Simulation summary

[PBEsol + Kubo-Greenwood] amorphous Co₅₀Ta₅₀ (a-Co₅₀Ta₅₀), melt-quenched, begun with parallel moments, atoms at rest, two spin channels in parallel (remark: this method missed its lab check on glasses; spin mixing could raise it; a learned potential made the glass): residual (temperature-independent) part of the resistivity = 143 micro-ohm cm
[RPBE ΔSCF on r²SCAN+rVV10 geometries] bare C54-TiSi2(001), surface Ti atom (bonded to 8 Si, and to C of the adsorbate; 0.1 Å below the adsorbate-free surface's top heavy atom; one of 2 alike) beside reacted CF2 (split into CF (on Si and Ti) and F (on Ti)), coverage 0.64 per nm² (remark: its lab check passed, but had no case like this; the thin slab distorts; the surface is metastable, as it has a lower form; its calibration, in a metal, may not carry over; other products may be lower): BE(Ti 2p3/2) relative to the Fermi edge with single-line experimental calibration = 453.79 eV
[PBEsol ΔSCF on r²SCAN+rVV10 geometries] clean Si-Co-Si trilayer-terminated CoSi₂(111), surface Co atom (bonded to 7 Si, and to Al of the adsorbate; 0.5 Å below the adsorbate-free surface's top heavy atom) beside reacted AlMeCl2 (split into AlCl2 (on Co) and CH3 (on Si)), coverage 0.91 per nm² (remark: its lab check passed, but had no case like this; other products may be lower): ΔEB(Co 2p3/2) relative to the substrate line = -0.06 eV
[HSE06 ΔSCF on r²SCAN+rVV10 geometries] hydroxylated (1̄11) surface of monoclinic ZrO₂ with 4.5 bridging OH groups per nm², surface Zr atom (bonded to 7 O, and to F of the adsorbate; 1.5 Å below the adsorbate-free surface's top heavy atom) beside intact adsorbed HF, coverage 0.75 per nm² (remark: its lab check passed, but had no case like this; its calibration, in a metal, may not carry over; at best metastable, as a reacted form is lower; less sure for a transition metal in a compound): Zr 3d5/2 core ionization energy (relative to the vacuum level of the surface with no adsorbate, calibrated using one experimental peak) = 186.52 eV
[HISS] BN (F-43m), C on B's site, net spin 0 μB at charge +1 and 1 μB at charge 0 (remark: one charge is never the lowest (negative U); such values missed their lab check): vertical optical ionization energy, electron to the conduction band, initial charge state 0 = 3.20 eV, vertical luminescence energy for valence-band hole capture, initial defect charge 0 = 3.45 eV
[DFT (r2SCAN)] PdCu(110) surface (Pm3̄m), 16.9 Å slab, relaxed in the 1×1 cell, cut between atomic planes 2.11 Å apart, with Cu and Pd outermost on both sides: workfunction = 5.04 eV
[DFT (r2SCAN)] amorphous In-Ga-Zn oxide (In:Ga:Zn = 2:1:3), Zn atom (bonded to 4 O; 2.31 Å from the defect) at interstitial H (charge -1; as a hydroxyl; nearest metals Zn at 2.3 Å, Zn at 2.3 Å, Zn at 2.5 Å, Zn at 2.6 Å and Zn at 2.8 Å) (remark: not checked against measurements; a learned potential made the glass; metals trap two of the electrons, and in HSE06 such forms are almost never as stable as charge +1; includes a lasting rearrangement of the glass; without the cell's charged background, about 0.2 eV higher per unit of positive charge; with the core hole its sign may differ): initial-state Zn 1s core-level binding energy shift relative to the Zn average in the defect-free film = -0.10 eV, initial-state ΔBE(Zn 1s) vs. the same atom without the defect = -0.27 eV
[hybrid DFT (HSE06)] ZnGaInO₄ (P2/m), nearest-neighbor Li(Zn)–Fᵢ pair, Ga and Zn ordered in rows, charge -1, spin 1/2, about C1 symmetry, nucleus: Ga with 1 F at 1.87 Å and 5 O at 1.90 to 2.14 Å, 2.14 Å from the atom with the most spin (remark: the isotropic part lacks core polarization): ⁶⁹Ga principal hyperfine coupling constant (smallest in magnitude) = -39.0 MHz, ⁶⁹Ga principal hyperfine coupling constant (second largest in magnitude) = -41.2 MHz, ⁶⁹Ga principal hyperfine coupling constant (largest in magnitude) = -41.7 MHz
[LC-ωPBE-D3(BJ)/SMD//B3LYP-D4] cleavage of the Si–O bond by H₃PO₄ in water for the Si(OH)F₂-OSiH₃ cluster model of SiO₂, 6 further explicit waters, etchant at 1 mol/L, associative path (remark: this method missed its lab check; the change with temperature is unreliable): log10 of the pseudo-first-order Eyring rate constant per bond in s⁻¹ at 80 °C and 1 mol/L etchant = 3.2, log10 of the pseudo-first-order Eyring rate constant per bond in s⁻¹ at 160 °C and 1 mol/L etchant = 2.9
[DFT (PBEsol)] α-cristobalite SiO₂(101) slab bearing 4.9 single silanols (≡Si-OH) per square nanometer of surface, band of the Si-O stretch of OH bonded to Hf and Si (one mode per cell) at the reacting site before the step O-HfCl3* + NH3 → O-HfCl2(NH2)* + HCl (earlier: HfCl4 binds at O-H and loses Cl as HCl), 1.6 nm² cell (remark: not checked against measurements; less sure, as it couples to atoms that were held): IR intensity per cell with the field normal to the surface = 40 km/mol
[r²SCAN with HSE06 band edges] ferroelectric NbLiO₃, point defect B(Nb) (remark: the carriers may be the host's own; a charge may not be stable; the host's gap is unsure; the carriers probably lie mostly on the host's atoms): (4+/3+) level relative to the valence band maximum = 0.60 eV, (4+/3+) level's depth below the conduction band minimum = 4.43 eV
[DFT (r2SCAN)] TaC (Fm3̄m), diffusion of interstitial argon, at rest Ar takes a site of C and pushes that atom out, at the highest saddle for diffusion in three dimensions, Ar next to 4 C and 4 Ta: nearest Ar–C separation = 2.08 Å, nearest Ar–Ta separation = 2.27 Å, distance from Ar to the nearest ideal C lattice site = 1.50 Å
[transition-state theory on HSE06-D3(BJ)//r²SCAN+rVV10] hydrogen-terminated germanium (110) with one Ge-H bond per top-layer atom, etch step (*Ge)(*GeH)2Ge(OCH3) + HCl(g) → (*Ge)(*GeH)GeCl(OCH3) + *GeH2 (HCl breaking the Ge-Ge chain bond), 1.36 nm² cell (remark: r2SCAN+rVV10 missed its lab check on barriers): log₁₀[r(1 Torr, 25 °C)/s⁻¹] for reaction from the gas phase (r per free site) = -23.8, log₁₀[r(1 Torr, 250 °C)/s⁻¹] for reaction from the gas phase (r per free site) = -12.3, log₁₀[r(1 Torr, 600 °C)/s⁻¹] for reaction from the gas phase (r per free site) = -6.0, log10 of the rate constant in s⁻¹ for reaction from the adsorbed state at 25 °C = -19.6, log10 of the rate constant in s⁻¹ for reaction from the adsorbed state at 250 °C = -5.7, log10 of the rate constant in s⁻¹ for reaction from the adsorbed state at 600 °C = 1.8
[r²SCAN molecular dynamics] InP (F-43m), recoiling P atom, bonded to 4 In, 144-atom cell at 0 K, kicked about 3° off [110], 33° from pointing at a bonded neighbour, on a line that passes 0.2 Å from the P atom 4.2 Å ahead (remark: may be off, as a trajectory didn't conserve energy well): maximum PKA displacement at a recoil energy of 15.7 eV = 5.28 Å
[optB88-vdW//rev-vdW-DF2] elementary step Al(CH₃)₂Cl* → Al(CH₃)₂* + Cl* on CoAl(110) (Al/Co termination, CH₃ precoverage 6.6 nm⁻²), 0.91 nm² cell (remark: the same calculation in rev-vdW-DF2 missed its lab check on clean surfaces' barriers; the barrier may be too high, as the path starts above the reactants' lowest state; the saddle has no imaginary mode on a rigid slab; the layer rearranges into a higher form than its reference, and a lower one may exist; any barrier to entering the layer is left out): ETS relative to the gas-phase reactant = 0.21 eV
[r²SCAN on HSE06 geometries] tetragonal TiSrO₃, nearest-neighbor F(O)–Mg(Ti) pair, charge 0, spin 1/2, on the O site with 4 Sr and 2 Ti at a mean 2.49 Å, about C1 symmetry, nucleus: O with 1 Ti at 1.84 Å, 1 Mg at 2.01 Å and 4 Sr at 2.72 to 2.85 Å, 2.78 Å from the atom with the most spin (remark: this charge is never the stable one; some of the distortion may be the host's own; in a test radical the isotropic part was over 25% off the all-electron value): isotropic ¹⁷O hyperfine constant A_iso = -11.9 MHz, ¹⁷O anisotropic HFCC A_aniso (A∥ = A_iso + 2A_aniso) = -10.7 MHz
[G0W0@ωB97X-D3(BJ)//ωB97X-D3(BJ)] gaseous SnMeBr2, name: dibromo(methyl)tin (remark: not checked against measurements): EB of occupied level 13 (numbered from the HOMO, degenerate levels grouped) = 16.0 eV, EB of occupied level 14 (numbered from the HOMO, degenerate levels grouped) = 22.9 eV, EB of occupied level 15 (numbered from the HOMO, degenerate levels grouped) = 23.8 eV
[ωB97X-D3(BJ)] transition state of the gas-phase protolysis MnCp2 + CH3C(O)OH → Mn(CH3C(O)O)Cp + CpH, sextet path: distance between the Mn and C atoms of the bond being broken = 2.42 Å, order of the breaking manganese-carbon bond from Mayer analysis = 0.71, distance between the H and O atoms of the bond being broken = 1.28 Å, order of the breaking hydrogen-oxygen bond from Mayer analysis = 0.41, r(Mn–O) for the bond being formed = 2.03 Å, BO_Mayer(Mn–O) of the forming bond = 0.40
[hybrid DFT (HSE06)] AlN, point defect Sr(Al), charge +2, spin 3/2, about Cs symmetry, nucleus: Al with 4 N at 1.87 to 1.92 Å, 1.92 Å from the atom with the most spin (remark: the ground state is unsure; the isotropic part lacks core polarization): isotropic hyperfine parameter a for ²⁷Al = -8.83 MHz, b(²⁷Al) = (A∥ − A_iso)/2 = 0.30 MHz
[r²SCAN ΔSCF on r²SCAN+rVV10 geometries] TiN(111), with a full layer of NH in the places of the next N, O atom (in HO2; bonded to H and O, and to Ti of the surface; donating an H bond to N) of reacted O3 (split into HO2 (with H from the slab, on Ti) and O (on Ti)), coverage 1.08 per nm² (remark: not checked against measurements; an idealized termination; other products may be lower): O 1s XPS BE shift (ref. O bonded to O in O₃ gas, adsorbate-free surface WF added) = -6.68 eV, O 1s core-level shift in the initial-state approximation (referenced to O bonded to O in gas-phase O₃, with the pre-adsorption work function added) = -3.49 eV, final-state part of ΔBE(O 1s) vs. O bonded to O in O₃(g) (work function Φ of the adsorbate-free surface added) = -3.19 eV
[transition-state theory with Eckart tunneling on ωB97M-V//ωB97X-D3(BJ)] gas-phase abstraction Ru(PhEt)(chd) + F → Ru(cyclo[CH2CHCHCHCHCH])(PhEt) + HF, PhEt: ethylbenzene, chd: 1,3-cyclohexadiene (remark: not checked against measurements; in ωB97M-V at 300 °C it's limited by collisions, so only an upper bound; overstated, as the saddle lies below the reactants): log10 k_HPL at 100 °C (k in cm³/molecule/s) = -9.3, log10 k_HPL at 200 °C (k in cm³/molecule/s) = -9.2, log10 k_HPL at 300 °C (k in cm³/molecule/s) = -9.2, log10 k_HPL at 400 °C (k in cm³/molecule/s) = -9.2
[HSE06 ΔSCF on r²SCAN+rVV10 geometries] a-HfO₂ (6.7 OH/nm²), Cl atom (in Cl2Hf; bonded to Hf; accepting an H bond from O) of the adsorbed product of the step O-H* + O-HfCl3* → (O)2HfCl2* + HCl (earlier: HfCl4 binds at O-H and loses Cl as HCl), coverage 0.84 per nm² (remark: not checked against measurements; one small patch, and a learned potential made the glass; the product may have lower forms): Cl 2p3/2 binding energy minus that of Cl bonded to Hf in gaseous HfCl₄ = -3.11 eV
[DFT (LDA)] AbC AbC-stacked parallel MgCl₂-on-PtS₂ heterobilayer, sites lettered from the bottom, anions in capitals, strained to a common lattice (remark: not checked against measurements): calculated band gap = 1.72 eV
[r²SCAN on HSE06 geometries] β-Ga₂O₃ (C2/m), nearest-neighbor Li(Ga)–V(O) pair, charge +1, spin 1/2, on the Ga site with 4 O at a mean 1.84 Å and the O site with 3 Ga at a mean 1.91 Å, about C1 symmetry, nucleus: Li with 3 O at 1.76 to 1.87 Å, part of the defect, 1.87 Å from the atom with the most spin: a_iso(⁷Li) = -4.11 MHz, axial component b of the ⁷Li hyperfine tensor (A∥ = A_iso + 2b) = 2.89 MHz, ⁷Li quadrupole coupling constant (QCC) = -0.44 MHz, integrated spin magnetization in the atom's Voronoi volume = -0.004 electrons
[DFT (PBEsol)] GaAs, point defect Tiᵢ, charge +1, 3 unpaired electrons: d(Ti–Ga) for the 4 closest Ga atoms = 2.63 Å, force constant k of the Ti–Ga stretch (4 nearest Ga atoms) = 3.7 eV/Å², d(Ti–As) for the 6 closest As atoms = 2.84 Å, force constant k of the Ti–As stretch (6 nearest As atoms) = 1.8 eV/Å²
[ωB97M-V/SMD//B3LYP-D4] the aqueous cleavage of the Si-O bond of Si(OH)2-O in the ring Si(OH)2O(SiH2O)2 (a cluster model of strained SiO2) by H2PO4⁻, 3 further explicit waters, etchant at 1 mol/L, associative path (remark: this method missed its lab check; the change with temperature is unreliable): free energy of activation ΔG_act (80 °C, max. rise from reactants or any prior minimum) = 71.1 kJ/mol, log10 of the pseudo-first-order Eyring rate constant per bond in s⁻¹ at 80 °C and 1 mol/L etchant = 2.4, free energy of activation ΔG_act (160 °C, max. rise from reactants or any prior minimum) = 87.9 kJ/mol, log10 of the pseudo-first-order Eyring rate constant per bond in s⁻¹ at 160 °C and 1 mol/L etchant = 2.4
[hybrid DFT (HSE06)] O_i near the a-Al₂O₃/a-In₃GaZn₂O₈ interface, 2.8 Å into the amorphous In3GaZn2O8 from interface 1, bonded to 1 In + 1 O + 1 Zn at charge +2, bonded to 1 Al + 2 In + 1 Zn at charge -2 (remark: one site in one model; one charge is only metastable; the glass itself may hold the carrier; not converged with the cell's size; its depth differs with its charge; this method missed its lab check; includes rebonding): configuration-coordinate difference ΔQ between the 0 and -1 charge states = 17.6 amu^½ Å
[HSE06+D3(BJ)] near-interfacial H_i defect in the a-SiO₂/single-layer MoS₂ heterostructure, 5.1 Å into the amorphous SiO2 from interface 2, bonded to 1 O at charge +1, bonded to 1 Si at charge -1 (remark: one site in one model; a metastable level; its depth differs with its charge; this method missed its lab check): thermodynamic charge transition level ε(0/-1) relative to the valence band maximum of monolayer MoS₂ = 1.34 eV, ε(0/-1) below the CBM of monolayer MoS₂ = 0.78 eV, trap energy ET − EV for the 0/-1 transition, with respect to the a-SiO₂ valence band = 4.09 eV, energy from the 0/-1 transition level up to the amorphous SiO₂ CBM = 3.38 eV
[DFT (r2SCAN)] amorphous multicomponent oxide with In, Ga and Zn cations in a mole ratio of 5:1:6, O atom (bonded to 3 In and 1 Zn; 3.06 Å from the defect) at an O vacancy holding one H (charge -1; as H on metal; the missing O was bonded to 2 In and 2 Zn; nearest metals Zn at 1.8 Å, In at 1.9 Å, In at 1.9 Å, Zn at 2.5 Å and Zn at 3.1 Å) (remark: such values missed their lab check; a learned potential made the glass; the structure isn't a minimum in HSE06; metals trap two of the electrons, and in HSE06 such forms are almost never as stable as charge +1): ¹⁷O quadrupole coupling C_Q (eQV_zz/h) = -2.00 MHz, electric field gradient asymmetry parameter = 0.46
[PBE0-D3(BJ)/SMD//B3LYP-D4] aqueous cleavage of the Si-H bond of SiH(NH2)2-H (a cluster model of hydrogen-rich nitride or polysilazane) by water, 3 further explicit waters, in pure water, an alternative to the lowest path found, associative path (remark: this method missed its lab check): free energy of activation ΔG_act (25 °C, max. rise from reactants or any prior minimum) = 77.0 kJ/mol
[PBEsol ΔSCF on r²SCAN+rVV10 geometries] O(2×2)/Ru(0001) surface with hcp-site O at 1/4 ML coverage, surface O atom (bonded to 3 Ru, and to In of the adsorbate; 0.1 Å above the adsorbate-free surface's top heavy atom) beside the adsorbed product of the step InMe3 → InMe2* + Me*, coverage 0.99 per nm² (remark: its lab check passed, but had no case like this; the product may have lower forms): BE(O 1s) relative to the Fermi edge with single-line experimental calibration = 530.94 eV
[r²SCAN+rVV10 + harmonic transition-state theory on rescaled r²SCAN geometries and vibrations] RuO₂ (P4₂/mnm), diffusion of interstitial helium, in the slowest direction, within the (001) plane (remark: not checked against measurements; run without spin, though r2SCAN would give the crystal moments; rough, as the barrier is comparable to kT): log₁₀[D(100 °C)/(m² s⁻¹)] = -28.3, log₁₀[D(400 °C)/(m² s⁻¹)] = -18.6, log₁₀[D(800 °C)/(m² s⁻¹)] = -14.2, activation energy for diffusion from the Arrhenius slope at 400 °C = 1.60 eV, log₁₀[D₀/(m² s⁻¹)] at 400 °C = -6.7